First-principles data

(101) surface of α-cristobalite SiO2 with a single-silanol density of 4.9 nm⁻², etch step (*O)3SiBr + HF(g) → (*O)3SiF + HBr(g) (HF replacing Br), 1.63 nm² cell; transition-state theory on rev-vdW-DF2//r²SCAN+rVV10 (remark: r2SCAN+rVV10 missed its lab check on barriers); log₁₀ of the surface reaction rate constant k (s⁻¹) from the adsorbed state at 25 °C: -13.3; log₁₀ of the surface reaction rate constant k (s⁻¹) from the adsorbed state at 250 °C: -2.3; log₁₀ of the surface reaction rate constant k (s⁻¹) from the adsorbed state at 600 °C: 3.6